Calculated properties

Crystal & Space group & Theory & Result \\
\hline
hexagonal lithium monoboride & P6$_{3}$/mmc, No. 194 & r2SCAN & elastic constant C$_{11}$ 108 GPa; elastic constant C$_{12}$ 38.2 GPa; elastic constant C$_{13}$ -26.9 GPa; elastic constant C$_{33}$ 576 GPa; elastic constant C$_{44}$ 3.4 GPa \\
orthorhombic scandium rhodium silicide (Sc$_{3}$RhSi$_{3}$) & Pnma, No. 62 & r2SCAN & elastic constant C$_{11}$ 234 GPa; elastic constant C$_{12}$ 72.7 GPa; elastic constant C$_{13}$ 69.3 GPa; elastic constant C$_{22}$ 210 GPa; elastic constant C$_{23}$ 93.2 GPa; elastic constant C$_{33}$ 226 GPa \\
cubic intermetallic Zr$_{2}$MoRh & Fm$\bar{3}$m, No. 225 & r2SCAN & elastic constant C$_{11}$ 316 GPa; elastic constant C$_{12}$ 93.7 GPa; elastic constant C$_{44}$ 53.1 GPa \\
tetragonal intermetallic ZrPt$_{2}$Au & I4/mmm, No. 139 & r2SCAN & elastic constant C$_{11}$ 284 GPa; elastic constant C$_{12}$ 178 GPa; elastic constant C$_{13}$ 168 GPa; elastic constant C$_{33}$ 320 GPa; elastic constant C$_{44}$ 103 GPa; elastic constant C$_{66}$ 116 GPa \\
monoclinic C$_{2}$La$_{2}$N$_{4}$O & C2/c, No. 15 & r2SCAN & elastic constant C$_{46}$ 6.8 GPa \\
CaY2Se2S2 & P2/m & r2SCAN+rVV10 & elastic constant C$_{46}$ 7.6 GPa \\
monoclinic copper molybdenum oxide (Cu$_{2}$MoO$_{5}$) & C2/m, No. 12 & r2SCAN & elastic constant C$_{46}$ 17.4 GPa \\
orthorhombic intermetallic Mg$_{5}$WIr$_{6}$ & Immm, No. 71 & r2SCAN & elastic constant C$_{44}$ 119 GPa; elastic constant C$_{55}$ 68.6 GPa; elastic constant C$_{66}$ 115 GPa \\
orthorhombic AgCaO$_{4}$P & Cmcm, No. 63 & r2SCAN & elastic constant C$_{11}$ 161 GPa; elastic constant C$_{12}$ 54.8 GPa; elastic constant C$_{13}$ 70.3 GPa; elastic constant C$_{22}$ 195 GPa; elastic constant C$_{23}$ 84.7 GPa; elastic constant C$_{33}$ 159 GPa \\
triclinic nickel cobalt oxide (Ni$_{2}$Co$_{3}$O$_{8}$) & P$\bar{1}$, No. 2 & r2SCAN+U & elastic constant C$_{11}$ 323 GPa; elastic constant C$_{12}$ 109 GPa; elastic constant C$_{13}$ 118 GPa; elastic constant C$_{22}$ 274 GPa; elastic constant C$_{23}$ 115 GPa; elastic constant C$_{33}$ 333 GPa \\
monoclinic intermetallic Ba$_{6}$PtAg$_{2}$ & P2$_{1}$/c, No. 14 & r2SCAN & elastic constant C$_{46}$ -0.4 GPa \\
orthorhombic MoO$_{12}$Te$_{3}$Y$_{2}$ & Pnma, No. 62 & r2SCAN+rVV10 & elastic constant C$_{11}$ 68.9 GPa; elastic constant C$_{12}$ 32.9 GPa; elastic constant C$_{13}$ 38.8 GPa; elastic constant C$_{22}$ 184 GPa; elastic constant C$_{23}$ 59.8 GPa; elastic constant C$_{33}$ 146 GPa \\
LaAuOS & Cmme & r2SCAN & elastic constant C$_{44}$ 18.1 GPa; elastic constant C$_{55}$ 44.2 GPa; elastic constant C$_{66}$ 39.4 GPa \\
C12H7N3OS & Cc & r2SCAN+rVV10 & elastic constant C$_{11}$ 44.5 GPa; elastic constant C$_{12}$ 5.4 GPa; elastic constant C$_{13}$ 5.9 GPa; elastic constant C$_{22}$ 18.5 GPa; elastic constant C$_{23}$ 9.9 GPa; elastic constant C$_{33}$ 18.5 GPa \\
hexagonal intermetallic Ca$_{3}$NiIn$_{3}$Sn$_{2}$ & P$\bar{6}$2m, No. 189 & r2SCAN & elastic constant C$_{11}$ 98.3 GPa; elastic constant C$_{12}$ 30.8 GPa; elastic constant C$_{13}$ 34.9 GPa; elastic constant C$_{33}$ 85.2 GPa; elastic constant C$_{44}$ 45.3 GPa \\
monoclinic thallium dihydrogen phosphate & P2$_{1}$/c, No. 14 & r2SCAN & elastic constant C$_{11}$ 47.5 GPa; elastic constant C$_{12}$ 22.2 GPa; elastic constant C$_{13}$ 25.0 GPa; elastic constant C$_{22}$ 57.1 GPa; elastic constant C$_{23}$ 8.5 GPa; elastic constant C$_{33}$ 41.3 GPa \\
monoclinic strontium fluoride (SrF$_{4}$) & C2/m, No. 12 & r2SCAN & elastic constant C$_{44}$ 21.1 GPa; elastic constant C$_{55}$ 38.5 GPa; elastic constant C$_{66}$ 36.6 GPa; elastic constant C$_{15}$ -50.5 GPa; elastic constant C$_{25}$ 4.5 GPa; elastic constant C$_{35}$ -15.3 GPa \\
wurtzite-derived Mg$_{2}$N$_{3}$Sb & Cmc2$_{1}$, No. 36 & r2SCAN & elastic constant C$_{44}$ 68.3 GPa; elastic constant C$_{55}$ 66.0 GPa; elastic constant C$_{66}$ 63.2 GPa \\
51R-SiC & R3m & r2SCAN & elastic constant C$_{11}$ 524 GPa; elastic constant C$_{12}$ 110 GPa; elastic constant C$_{13}$ 51.6 GPa; elastic constant C$_{33}$ 575 GPa; elastic constant C$_{44}$ 174 GPa; elastic constant C$_{14}$ 3.2 GPa \\
cubic intermetallic TiAuGa & F$\bar{4}$3m, No. 216 & r2SCAN & elastic constant C$_{11}$ 173 GPa; elastic constant C$_{12}$ 112 GPa; elastic constant C$_{44}$ 73.1 GPa \\
C13H13ClN4O & P-1 & r2SCAN+rVV10 & elastic constant C$_{24}$ -6.6 GPa; elastic constant C$_{25}$ -0.4 GPa; elastic constant C$_{26}$ 2.3 GPa; elastic constant C$_{34}$ -0.1 GPa; elastic constant C$_{35}$ -1.7 GPa; elastic constant C$_{36}$ 0.4 GPa \\
monoclinic calcium bismuth copper selenide (CaBiCuSe$_{3}$) & P2$_{1}$/m, No. 11 & r2SCAN+rVV10 & elastic constant C$_{44}$ 15.6 GPa; elastic constant C$_{55}$ 22.0 GPa; elastic constant C$_{66}$ 39.5 GPa; elastic constant C$_{15}$ -2.9 GPa; elastic constant C$_{25}$ -1.5 GPa; elastic constant C$_{35}$ -2.8 GPa \\
C10H24N2O2 & P21 & r2SCAN+rVV10 & elastic constant C$_{11}$ 24.0 GPa; elastic constant C$_{12}$ 10.3 GPa; elastic constant C$_{13}$ 11.6 GPa; elastic constant C$_{22}$ 14.1 GPa; elastic constant C$_{23}$ 9.0 GPa; elastic constant C$_{33}$ 24.5 GPa \\
monoclinic C$_{7}$H$_{14}$CuN$_{4}$S$_{2}$ & P2$_{1}$, No. 4 & r2SCAN+rVV10 & elastic constant C$_{46}$ -0.5 GPa \\
monoclinic platinum gallium germanide (Pt$_{2}$GaGe) & P2$_{1}$/m, No. 11 & r2SCAN & elastic constant C$_{11}$ 279 GPa; elastic constant C$_{12}$ 149 GPa; elastic constant C$_{13}$ 133 GPa; elastic constant C$_{22}$ 176 GPa; elastic constant C$_{23}$ 105 GPa; elastic constant C$_{33}$ 193 GPa \\
orthorhombic lithium iron platinum oxide (LiFePtO$_{4}$) & Imma, No. 74 & r2SCAN+U & elastic constant C$_{44}$ 63.4 GPa; elastic constant C$_{55}$ 56.9 GPa; elastic constant C$_{66}$ 43.7 GPa \\
BaMg2CoGa & P4/mmm & r2SCAN & elastic constant C$_{11}$ 119 GPa; elastic constant C$_{12}$ 1.2 GPa; elastic constant C$_{13}$ 4.8 GPa; elastic constant C$_{33}$ 145 GPa; elastic constant C$_{44}$ 19.7 GPa; elastic constant C$_{66}$ 18.4 GPa \\
rhombohedral intermetallic Ca$_{4}$Zn$_{3}$Ga & R$\bar{3}$m, No. 166 & r2SCAN & elastic constant C$_{11}$ 79.6 GPa; elastic constant C$_{12}$ 21.8 GPa; elastic constant C$_{13}$ 13.4 GPa; elastic constant C$_{33}$ 86.6 GPa; elastic constant C$_{44}$ 22.7 GPa; elastic constant C$_{14}$ -10.8 GPa \\
monoclinic silver copper oxide (AgCuO$_{2}$) & C2/m, No. 12 & r2SCAN & elastic constant C$_{11}$ 53.5 GPa; elastic constant C$_{12}$ 40.6 GPa; elastic constant C$_{13}$ 41.4 GPa; elastic constant C$_{22}$ 307 GPa; elastic constant C$_{23}$ 50.3 GPa; elastic constant C$_{33}$ 85.8 GPa \\
Ag5S2F & Cm & r2SCAN & elastic constant C$_{44}$ 8.6 GPa; elastic constant C$_{55}$ 23.3 GPa; elastic constant C$_{66}$ 10.5 GPa; elastic constant C$_{15}$ 14.8 GPa; elastic constant C$_{25}$ -10.7 GPa; elastic constant C$_{35}$ 16.1 GPa \\
monoclinic calcium chromium nitride (Ca$_{2}$Cr$_{2}$N$_{3}$) & C2/m, No. 12 & r2SCAN & elastic constant C$_{44}$ 54.3 GPa; elastic constant C$_{55}$ 71.6 GPa; elastic constant C$_{66}$ 66.9 GPa; elastic constant C$_{15}$ -21.8 GPa; elastic constant C$_{25}$ 4.9 GPa; elastic constant C$_{35}$ 1.3 GPa \\
orthorhombic magnesium mercury sulfide (Mg$_{2}$HgS$_{3}$) & Fdd2, No. 43 & r2SCAN & elastic constant C$_{11}$ 90.3 GPa; elastic constant C$_{12}$ 34.2 GPa; elastic constant C$_{13}$ 52.1 GPa; elastic constant C$_{22}$ 90.5 GPa; elastic constant C$_{23}$ 52.1 GPa; elastic constant C$_{33}$ 73.4 GPa \\